Formula, Symmetry, System, Method, Calculated smallest direct gap [eV], Median energy of optical transitions [eV], Strain energy [meV/atom], Mean in-plane stress (negative in compression) [GPa]
trigonal Pt1 S6 Zr2, P-31m, "biaxial ε_∥ = +2%, (0001) plane", HSE06+D3, 2.243, 4.976, 6.534, 2.381